Computed values

## Sr2CuF6 [#64]
r²SCAN+U results
ρ: 4.37 g/cc
E_hull (compound itself excluded from the hull): 3 meV atom⁻¹
lab value: Sr2CuF6 (P-4b2): density = 4.29 g/cm³ (powder, direct density measurement)

## CsCeCuS3 [#63]
r²SCAN+rVV10 results
ρ: 4.55 g/cc
E_hull (compound itself excluded from the hull): -89 meV atom⁻¹
E_coh: 4.71 eV/atom

## Fe5Ir3 [P4/mmm]
r2SCAN results
ρ: 13.45 g/cc
E_hull (compound itself excluded from the hull): 13 meV atom⁻¹
E_coh: 5.76 eV/atom
density of states at the Fermi level: 0.28 per eV per atom

## CaNi4Sb2 [#140]
r2SCAN results
ρ: 7.60 g/cc
E_hull (compound itself excluded from the hull): 15 meV atom⁻¹
E_coh: 4.06 eV/atom
density of states at the Fermi level: 0.57 per eV per atom

## La2NiN3 [Immm]
r2SCAN results
ρ: 7.12 g/cc
E_hull (compound itself excluded from the hull): 23 meV atom⁻¹
E_coh: 5.50 eV/atom
density of states at the Fermi level: 0.23 per eV per atom

## FePt2 [I41/amd]
r2SCAN results
ρ: 17.09 g/cc
E_hull (compound itself excluded from the hull): 5 meV atom⁻¹
E_coh: 5.65 eV/atom
density of states at the Fermi level: 0.65 per eV per atom

## Ba5Cr5O14 [P-3m1]
r²SCAN+U results
ρ: 5.71 g/cc
E_hull (compound itself excluded from the hull): -1 meV atom⁻¹

## Hf4FeN2 [#63]
r2SCAN results
ρ: 13.09 g/cc
E_hull (compound itself excluded from the hull): 29 meV atom⁻¹
E_coh: 6.85 eV/atom
density of states at the Fermi level: 0.38 per eV per atom

## CaAl9HfO15(BO3) [#176]
r2SCAN results
ρ: 4.54 g/cc
E_hull (compound itself excluded from the hull): -11 meV atom⁻¹
E_coh: 6.60 eV/atom

## Ca6Fe7V3O24 [#220]
r²SCAN+U results
ρ: 4.01 g/cc
E_hull (compound itself excluded from the hull): -20 meV atom⁻¹
lab value: Ca3Fe2(Fe1.5V1.5)O12 (alloy, garnet, Ia-3d): density = 4.005 g/cm³ (ceramic, X-ray density)

## FeNi8 [I4/mmm]
r2SCAN results
ρ: 9.13 g/cc
E_hull (compound itself excluded from the hull): -3 meV atom⁻¹
E_coh: 4.71 eV/atom
density of states at the Fermi level: 0.64 per eV per atom

## ordered In0.5Al0.5N [#156]
r2SCAN results
ρ: 5.46 g/cc
E_hull (compound itself excluded from the hull): 128 meV atom⁻¹
E_coh: 4.63 eV/atom